Computed values

At the DFT (r2SCAN) level, WNi2 [No. 71] shows an unscreened plasma frequency of 5.32 eV, a Fermi velocity vF (rms) of 4.70 ×10⁵ m/s, a λ × ρ0 of 9.07 ×10⁻¹⁶ Ω m², a ħω_p,min of 3.69 eV, a maximum plasma energy ħω_p of 6.98 eV and a ρ0λ along the best axis of 5.77 ×10⁻¹⁶ Ω m².